First-principles data

bare Cu(111) versus β-Si3N4(0001) with 6.0 OH and 6.0 NH per nm², initial uptake of dimethylbis(methylcyclopentadienyl)hafnium with no inhibitor, precursor at 10 Pa by transition-state theory on optB88-vdW//r²SCAN+rVV10 (no better than guessing on published processes) (remark: r2SCAN+rVV10 missed its lab check on sticking probabilities; first steps on ideal surfaces, not a film's selectivity; the limits are for a further step that takes 1 s or no time; the slab has a lower form; this approach missed its lab check on selectivity; uptake on Cu(111) may be too high) -> lower limit of lg of the ratio of uptake rates, Cu(111) over hydroxylated Si3N4, at 150 °C -8.4, lower limit of lg of the ratio of uptake rates, Cu(111) over hydroxylated Si3N4, at 250 °C -6.6, lower limit of lg of the ratio of uptake rates, Cu(111) over hydroxylated Si3N4, at 350 °C -5.3, upper bound of log10 of the Cu(111)-to-hydroxylated-Si3N4 uptake-rate ratio at 150 °C -4.9, upper bound of log10 of the Cu(111)-to-hydroxylated-Si3N4 uptake-rate ratio at 250 °C -4.2, upper bound of log10 of the Cu(111)-to-hydroxylated-Si3N4 uptake-rate ratio at 350 °C -3.6